Simulation summary

- Zn0.9375Mg0.0625Se/MgS on GaAs(001): HSE06+SOC conduction band lineup (MgS measured from Zn0.9375Mg0.0625Se) 0.558 eV, valence band lineup (Zn0.9375Mg0.0625Se measured from MgS) 1.61 eV, computed Eg(Zn0.9375Mg0.0625Se) 2.37 eV, computed Eg(MgS) 4.53 eV
- GaAsSb (Sb fraction 0.75)/InAlAs (In fraction 0.375) interface grown on InP(001): HSE06+SOC conduction band lineup (In0.375Al0.625As measured from GaAs0.25Sb0.75) 0.0354 eV, valence band lineup (GaAs0.25Sb0.75 measured from In0.375Al0.625As) 0.942 eV, computed Eg(GaAs0.25Sb0.75) 0.634 eV, computed Eg(In0.375Al0.625As) 1.61 eV
- CdTe/MgSTe (Te fraction 0.875) interface grown on CdTe(110): HSE06+SOC conduction band lineup (MgS0.125Te0.875 measured from CdTe) 0.656 eV, valence band lineup (CdTe measured from MgS0.125Te0.875) 0.608 eV, computed Eg(CdTe) 1.27 eV, computed Eg(MgS0.125Te0.875) 2.53 eV
- ZnCdSe (Zn fraction 0.375)/Cd0.375Mg0.625S0.625Se0.375 interface grown on Zn0.625Cd0.375Se(001): HSE06+SOC conduction band lineup (Cd0.375Mg0.625S0.625Se0.375 measured from Zn0.375Cd0.625Se) 0.548 eV, valence band lineup (Zn0.375Cd0.625Se measured from Cd0.375Mg0.625S0.625Se0.375) 0.836 eV, computed Eg(Zn0.375Cd0.625Se) 1.60 eV, computed Eg(Cd0.375Mg0.625S0.625Se0.375) 2.99 eV
- SiGe (Ge fraction 0.9375)/SiGe (Ge fraction 0.5625) interface grown on Si(001): HSE06+SOC conduction band lineup (Si0.4375Ge0.5625 measured from Si0.0625Ge0.9375) -0.162 eV, valence band lineup (Si0.0625Ge0.9375 measured from Si0.4375Ge0.5625) 0.397 eV, computed Eg(Si0.0625Ge0.9375) 0.498 eV, computed Eg(Si0.4375Ge0.5625) 0.733 eV
- Ge/Zn0.4375Cd0.5625S on GaAs(110): HSE06+SOC (remark: this method failed a lab check: barrier for electrons) conduction band lineup (Zn0.4375Cd0.5625S measured from Ge) -0.256 eV
- GaAsSb (Sb fraction 0.625)/AlAs interface grown on AlAs0.6Sb0.4(001): HSE06+SOC conduction band lineup (AlAs measured from GaAs0.375Sb0.625) 0.0227 eV, valence band lineup (GaAs0.375Sb0.625 measured from AlAs) 0.989 eV, computed Eg(GaAs0.375Sb0.625) 0.659 eV, computed Eg(AlAs) 1.67 eV
- Ge/Al0.4375Ga0.5625As0.5P0.5 interface grown on GaAs(110): HSE06+SOC (remark: this method failed a lab check: barrier for electrons) conduction band lineup (Al0.4375Ga0.5625As0.5P0.5 measured from Ge) 0.238 eV
- PbTiO3/NaTa0.25Sb0.75O3 interface grown on GdScO3(001): a dielectric-dependent hybrid+SOC (remark: this method failed a lab check: barrier for electrons) conduction band lineup (NaTa0.25Sb0.75O3 measured from PbTiO3) -0.191 eV
- InAlAs (In fraction 0.625)/AlAsSb (Sb fraction 0.5) interface grown on InP(001): HSE06+SOC conduction band lineup (AlAs0.5Sb0.5 measured from In0.625Al0.375As) 0.573 eV, valence band lineup (In0.625Al0.375As measured from AlAs0.5Sb0.5) -0.156 eV, computed Eg(In0.625Al0.375As) 1.15 eV, computed Eg(AlAs0.5Sb0.5) 1.57 eV
- In0.1875Al0.125Ga0.6875As/AlP interface grown on GaAs(001): HSE06+SOC conduction band lineup (AlP measured from In0.1875Al0.125Ga0.6875As) -0.268 eV, valence band lineup (In0.1875Al0.125Ga0.6875As measured from AlP) 0.924 eV, computed Eg(In0.1875Al0.125Ga0.6875As) 1.23 eV, computed Eg(AlP) 1.89 eV
- In0.25Ga0.75As0.6875Sb0.3125/AlAsSb (Sb fraction 0.4375) interface grown on InP(001): HSE06+SOC conduction band lineup (AlAs0.5625Sb0.4375 measured from In0.25Ga0.75As0.6875Sb0.3125) 0.580 eV, valence band lineup (In0.25Ga0.75As0.6875Sb0.3125 measured from AlAs0.5625Sb0.4375) 0.423 eV, computed Eg(In0.25Ga0.75As0.6875Sb0.3125) 0.550 eV, computed Eg(AlAs0.5625Sb0.4375) 1.55 eV
- In0.75Al0.1875Ga0.0625As/In0.1875Ga0.8125Sb on In0.75Al0.25As(110): HSE06+SOC conduction band lineup (In0.1875Ga0.8125Sb measured from In0.75Al0.1875Ga0.0625As) 0.584 eV, valence band lineup (In0.75Al0.1875Ga0.0625As measured from In0.1875Ga0.8125Sb) -0.935 eV, computed Eg(In0.75Al0.1875Ga0.0625As) 0.733 eV, computed Eg(In0.1875Ga0.8125Sb) 0.382 eV
- β-Ga2O3/β-(Al0.375Ga0.625)2O3 interface grown on β-AlGaO3(010): a dielectric-dependent hybrid+SOC conduction band lineup (β-(Al0.375Ga0.625)2O3 measured from β-Ga2O3) 0.820 eV, computed Eg(β-Ga2O3) 5.23 eV, computed Eg(β-(Al0.375Ga0.625)2O3) 6.04 eV
- InGaAs (In fraction 0.25)/In0.4375Al0.375Ga0.1875P interface grown on GaAs(001): HSE06+SOC conduction band lineup (In0.4375Al0.375Ga0.1875P measured from In0.25Ga0.75As) 0.398 eV, valence band lineup (In0.25Ga0.75As measured from In0.4375Al0.375Ga0.1875P) 0.804 eV, computed Eg(In0.25Ga0.75As) 0.950 eV, computed Eg(In0.4375Al0.375Ga0.1875P) 2.15 eV
- β-Al0.5In0.25Ga1.25O3/β-Al1.5In0.25Ga0.25O3 interface grown on β-Al0.5In0.25Ga1.25O3(010): a dielectric-dependent hybrid+SOC conduction band lineup (β-Al1.5In0.25Ga0.25O3 measured from β-Al0.5In0.25Ga1.25O3) 0.720 eV, computed Eg(β-Al0.5In0.25Ga1.25O3) 5.13 eV, computed Eg(β-Al1.5In0.25Ga0.25O3) 6.12 eV